Simulation summary

Calculations on Ti₃VO₆ [Pm] with DFT (r2SCAN) yield a D(E) averaged from about 0.4 eV below to about 0.4 eV above EF of 0.348 states/eV per atom, a spin polarization around the Fermi energy of -19.45 % and a largest single-site spin moment (m_max) of 1.234 μ_B.
Calculations on Zr3Pt4Si4 [C2/m] with hybrid DFT (HSE06) yield a D(E) averaged from about 0.4 eV below to about 0.4 eV above EF of 0.223 states/eV per atom.
With DFT (r2SCAN), we obtain for the neutral Ru_Al defect in Y₃RuAl₃Sn₂ [P31m] (27 atoms/cell) an average outward relaxation of the first-neighbor shell around the defect of -0.036 angstrom and a largest displacement of a host atom of 0.155 angstrom.
Calculations on Y substituting for Ba in BaMg2Si2 [I4/mmm] (1 in 5) with OFR2 yield a D(E) averaged from about 0.4 eV below to about 0.4 eV above EF of 0.356 states/eV per atom.
With PBEsol+SOC, we obtain for the (111) surface plane of UGe₃ [Pm3̄m] (7.2 Å thick) an E_surf of 1.35 J/m2.
Calculations on Y2Pd3Pt3Si [P1] with PET-MAD-S 1.6 (machine-learned potential) yield a ΔHf of -1.06 eV atom⁻¹.
With optB88-vdW, we obtain for As substituting for Si (site 1 of 2) in Ti2Si3 [Fmmm] (1 in 18) a D(E) averaged from about 0.4 eV below to about 0.4 eV above EF of 0.398 states/eV per atom.
Calculations on Fe₃Co₂Ni₇ [C2] with DFT-PBEsol yield an a of 8.507 angstrom, a lattice constant b of 4.945 angstrom, a c lattice constant of 6.035 angstrom, a mass density of 9.108 g cm⁻³, a mean nearest-neighbour (NN) spacing of 2.449 angstrom and a β (conventional cell) of 90.50 °.
With DFT (r2SCAN), we obtain for the neutral Vac_Ni defect (site 2 of 3) in VNi₇ [P6̄m2] (Ni-rich case, periodic cell with 24 atoms) a formation energy E_f of 1.52 eV.
Calculations on a neutral B vacancy in NbVB [I4/mmm] (30-atom cell) with hybrid DFT (HSE06) yield a D(E) averaged from about 0.4 eV below to about 0.4 eV above EF of 0.378 states/eV per atom.
With r²SCAN0, we obtain for SrTi₃O₇ [P2₁/m] a median optical excitation energy of 9.508 eV.
Calculations on a two-dimensional (2D) nanosheet of PtSn₂Nb₂S₁₀ [Cm] (1L nanosheet) with HSE06+D3(BJ) yield a calculated direct band gap of 0.456 eV.